Compound, Symmetry, System, Functional, Remark, Result
ordered Mg0.25Cd0.5Zn0.25O, "Pmm2, orthorhombic", -, MGGAC, -, harmonic average of the effective mass of holes over crystal directions 0.974 m0
YGaCl6, R-3, on the lattice of BiGaCl6, r²SCAN, -, harmonic average of the effective mass of holes over crystal directions 2.552 m0; G_VRH 19.72 GPa; Young's modulus E in the Hill approximation 46.65 GPa; elastic tensor component C11 44.50 GPa; elastic tensor component C12 2.80 GPa
ordered Sn0.25Ge0.75Se0.75Te0.25, "Pm, monoclinic", "+2.4% equibiaxial strain in (001), other strain components zero", DFT-LDA, -, harmonic average of the effective mass of holes over crystal directions 0.483 m0
Cs2CdGeO4, I-4, -, r²SCAN, doubtful, harmonic average of the effective mass of holes over crystal directions 3.464 m0
ordered BaZr0.75Ti0.25O3, "P4/mmm, tetragonal", P = 8 GPa, r²SCAN, doubtful, harmonic average of the effective mass of holes over crystal directions 1.429 m0
ordered In0.5Al0.5N, "P-4m2, tetragonal", P = 2 GPa, GLLB-SC, -, harmonic average of the effective mass of holes over crystal directions 0.434 m0
RbLiCuAs, "P2_1/m, monoclinic", "(001) biaxial strain, ε = +2%", r²SCAN, -, "harmonic average of the effective mass of holes over crystal directions 0.462 m0; E_strain 2.885 meV/atom; average in-plane normal stress (+ tensile, − compressive) 0.910 GPa"
CsLuO2, "R-3m, rhombohedral", -, GGA-PBEsol, -, harmonic average of the effective mass of holes over crystal directions 1.033 m0
C2H7N3S2, "P-1, triclinic", -, rVV10, doubtful, harmonic average of the effective mass of holes over crystal directions 3.978 m0
C30H18, P21/c, -, rVV10, doubtful, harmonic average of the effective mass of holes over crystal directions 1.340 m0
CdMnSe2, "Cm, monoclinic", -, GGA-PBEsol, doubtful, harmonic average of the effective mass of holes over crystal directions 0.400 m0
ordered MgSe0.125Te0.875, "Pmm2, orthorhombic", -, LAK, -, harmonic average of the effective mass of holes over crystal directions 0.499 m0
C12H12Cl4N2Pt, P-1, -, HISS, doubtful, harmonic average of the effective mass of holes over crystal directions 1.796 m0
SiBiSe3, "R-3, rhombohedral", -, PBEsol+D3, -, harmonic average of the effective mass of holes over crystal directions 0.699 m0
C6H6N4O2, P-1, "+3% biaxial strain in the (001) plane, other dimensions held", r²SCAN+D3(BJ), doubtful, harmonic average of the effective mass of holes over crystal directions 4.843 m0
ordered Rb0.5K0.5HSO3, "P1, triclinic", uniaxial strain ε = +1.5% along [001], GGA-PBEsol, doubtful, harmonic average of the effective mass of holes over crystal directions 4.403 m0
Pb2Cd2SnSe5, "P-1, triclinic", -, GGA-PBEsol, doubtful: the gap is so narrow that the bands may be inverted, harmonic average of the effective mass of holes over crystal directions 0.325 m0
Be4FeSn, "F-43m, cubic", -, r²SCAN, -, harmonic average of the effective mass of holes over crystal directions 0.406 m0; G_VRH 106.2 GPa; Young's modulus E in the Hill approximation 259.6 GPa; elastic tensor component C11 321.0 GPa; elastic tensor component C12 73.29 GPa
Li2SiSe2S, "Cmc2_1, orthorhombic", -, GGA-PBEsol, -, harmonic average of the effective mass of holes over crystal directions 0.788 m0
pyrite-type platinum dinitride, -, "(111) biaxial strain, ε = -1.5%", r²SCAN, -, "harmonic average of the effective mass of holes over crystal directions 0.274 m0; E_strain 7.377 meV/atom; average in-plane normal stress (+ tensile, − compressive) -8.590 GPa"
Lu2ScAuO6, P-1, -, GGA-PBEsol, -, harmonic average of the effective mass of holes over crystal directions 1.653 m0
Sn5Se2I6, "C2/m, monoclinic", at the lattice parameters of Pb5Se2I6, r²SCAN+rVV10, -, harmonic average of the effective mass of holes over crystal directions 0.885 m0
Rb5RhTeO2, "P4/mmm, tetragonal", -, r²SCAN, doubtful, harmonic average of the effective mass of holes over crystal directions 3.779 m0
Pb2Cd3S3Se2, R3m, -, SOGGA, -, harmonic average of the effective mass of holes over crystal directions 0.365 m0
C18H18Br2N2O2, "P-1, triclinic", -, mTASK, -, harmonic average of the effective mass of holes over crystal directions 4.626 m0
ZnSiPSb, "Cc, monoclinic", at the lattice parameters of ZnSiPAs, GGA-PBEsol, -, harmonic average of the effective mass of holes over crystal directions 0.200 m0; G_VRH 42.96 GPa; Young's modulus E in the Hill approximation 114.9 GPa; Poisson's ratio from the Hill-averaged bulk and shear moduli 0.338; longitudinal sound velocity vl (polycrystalline) 5.856 km s⁻¹
SbNi2GaO6, "R3, rhombohedral", -, HSE, doubtful, harmonic average of the effective mass of holes over crystal directions 3.284 m0
delafossite AgInO2, R-3m, -2% biaxial strain in the (11-20) plane, GGA-PBEsol, doubtful, harmonic average of the effective mass of holes over crystal directions 0.762 m0
CsScH2P2O8, "P2_1/c, monoclinic", uniaxial strain ε = +1.5% along [100], r²SCAN+D3(BJ), doubtful, harmonic average of the effective mass of holes over crystal directions 2.909 m0
Mg2SnTe4, "I-42m, tetragonal", -, WC, -, harmonic average of the effective mass of holes over crystal directions 0.559 m0
Mg6SnO8, "Fm-3m, cubic", -, HSE, doubtful, harmonic average of the effective mass of holes over crystal directions 1.567 m0
Ga2Al2PAs3, P3m1, -, SCAN, -, harmonic average of the effective mass of holes over crystal directions 0.218 m0